Simulation summary

We ran DFT-r2SCAN on Y2Zr4Al3N3 [No. 15] and found that its N 2p electron count per atom (filled states) is 4.0 and its N 2p-band center vs. EF (occupied states) is -4.85 eV.

We ran r²SCAN+U on Sr7CaCo2Fe6O24 [Amm2] and found that its Co 3d electron count per atom (filled states) is 6.7, its Co 3d-band center vs. EF (occupied states) is -5.31 eV, its Fe 3d electron count per atom (filled states) is 5.6, its Fe 3d-band center vs. EF (occupied states) is -6.06 eV, its O 2p electron count per atom (filled states) is 5.1 and its O 2p-band center vs. EF (occupied states) is -2.63 eV.

We ran r²SCAN+rVV10 on C12H16N6O10 [No. 2] and found that its C 2p electron count per atom (filled states) is 2.4, its C 2p-band center vs. VBM (occupied states) is -5.29 eV, its H 1s electron count per atom (filled states) is 0.5, its H 1s-band center vs. VBM (occupied states) is -6.74 eV, its O 2p electron count per atom (filled states) is 4.7 and its O 2p-band center vs. VBM (occupied states) is -3.17 eV.

When In3Ga2 [P4/mbm] is calculated with DFT-r2SCAN, the Ga 4p electron count per atom (filled states) is 2.0 and the Ga 4p-band center vs. EF (occupied states) is -3.70 eV.

When Sc3MnAl3Sn2 [No. 189] is calculated with DFT-r2SCAN, the Sn 5s electron count per atom (filled states) is 1.3, the Sn 5s-band center vs. EF (occupied states) is -8.15 eV, the Sn 5p electron count per atom (filled states) is 3.2 and the Sn 5p-band center vs. EF (occupied states) is -3.00 eV.

When Li4AmAs2 [No. 166] is calculated with DFT-r2SCAN, the Am 6d electron count per atom (filled states) is 1.8, the Am 5f electron count per atom (filled states) is 6.8, the Am 5f-band center vs. EF (occupied states) is -0.48 eV, the As 4s electron count per atom (filled states) is 1.5, the As 4s-band center vs. EF (occupied states) is -10.80 eV and the As 4p electron count per atom (filled states) is 4.4.

When C5H8CuO5 [No. 14] is calculated with r²SCAN+rVV10, the Cu 3d electron count per atom (filled states) is 9.2, the Cu 3d-band center vs. VBM (occupied states) is -1.83 eV, the H 1s electron count per atom (filled states) is 0.6, the H 1s-band center vs. VBM (occupied states) is -5.13 eV, the C 2p electron count per atom (filled states) is 2.5 and the C 2p-band center vs. VBM (occupied states) is -5.03 eV.

We ran DFT-r2SCAN on Sr3In11 [No. 71] and found that its In 5s electron count per atom (filled states) is 1.2, its In 5s-band center vs. EF (occupied states) is -5.46 eV, its In 5p electron count per atom (filled states) is 2.2 and its In 5p-band center vs. EF (occupied states) is -2.94 eV.

When RhGa [No. 198] is calculated with DFT-r2SCAN, the Rh 4d electron count per atom (filled states) is 8.4, the Rh 4d-band center vs. EF (occupied states) is -2.61 eV, the Ga 4s electron count per atom (filled states) is 1.0, the Ga 4s-band center vs. EF (occupied states) is -7.19 eV, the Ga 4p electron count per atom (filled states) is 2.0 and the Ga 4p-band center vs. EF (occupied states) is -4.11 eV.

We ran DFT-r2SCAN on MnCu5 [No. 12] and found that its Mn 3d electron count per atom (filled states) is 5.6, its Mn 3d-band center vs. EF (occupied states) is -3.21 eV, its Cu 3d electron count per atom (filled states) is 9.8 and its Cu 3d-band center vs. EF (occupied states) is -3.16 eV.

When NbOICl2 [C2] is calculated with r²SCAN+rVV10, the Cl 3p electron count per atom (filled states) is 5.3 and the Cl 3p-band center vs. VBM (occupied states) is -2.93 eV.

We ran DFT-r2SCAN on BaLaMnS4 [No. 63] and found that its Ba 5p electron count per atom (filled states) is 6.0, its Ba 5p-band center vs. EF (occupied states) is -12.48 eV, its La 5d electron count per atom (filled states) is 1.6, its La 4f electron count per atom (filled states) is 0.2, its La 4f-band center vs. EF (occupied states) is -1.99 eV and its Mn 3d electron count per atom (filled states) is 5.3.

When Ba3Zn2Sb2As2 [No. 12] is calculated with r²SCAN+rVV10, the Sb 5p electron count per atom (filled states) is 4.4, the Sb 5p-band center vs. EF (occupied states) is -2.30 eV, the As 4s electron count per atom (filled states) is 1.8, the As 4s-band center vs. EF (occupied states) is -10.45 eV, the As 4p electron count per atom (filled states) is 4.8 and the As 4p-band center vs. EF (occupied states) is -2.24 eV.

We ran DFT-r2SCAN on Mg2HfPd8 [No. 12] and found that its Hf 5d electron count per atom (filled states) is 2.6, its Hf 5d-band center vs. EF (occupied states) is -3.36 eV, its Pd 4d electron count per atom (filled states) is 9.4 and its Pd 4d-band center vs. EF (occupied states) is -2.92 eV.

When MnIr4Al3 [No. 139] is calculated with DFT-r2SCAN, the Mn 3d electron count per atom (filled states) is 5.5, the Mn 3d-band center vs. EF (occupied states) is -3.03 eV, the Ir 5d electron count per atom (filled states) is 8.2, the Ir 5d-band center vs. EF (occupied states) is -3.60 eV, the Al 3p electron count per atom (filled states) is 2.2 and the Al 3p-band center vs. EF (occupied states) is -5.05 eV.

When BaCa4Rh2 [No. 46] is calculated with DFT-r2SCAN, the Ba 5p electron count per atom (filled states) is 6.0, the Ba 5p-band center vs. EF (occupied states) is -14.05 eV, the Rh 4d electron count per atom (filled states) is 9.1 and the Rh 4d-band center vs. EF (occupied states) is -1.73 eV.